At the r2SCAN+rVV10 level, the band of the antisymmetric deformation of CH3 bonded to Si (12 modes per cell) on amorphous SiO2 with 4.1 Si-CH3 per nm² (1.5 nm² cell) (remark: not checked against measurements; one small patch, and a learned potential made the glass) shows an out-of-plane IR intensity per cell of 9.9 km/mol. At the DFT (PBEsol) level, the band of the rock of CH3 bonded to Al (the 3rd highest in wavenumber of 3 such; one mode per cell) at the reacting site after the step Si-H* + AlMe3 → Si-AlMe2* + CH4 on H/Si(100)-(2×1) at 1 ML coverage (one H on each dimerized Si) (supercell cross-section 1.2 nm²) (remark: not checked against measurements; the product may have lower forms; rough, from few k-points) shows an absolute IR intensity A per cell (E ∥ surface, both directions summed) of 0.5 km/mol.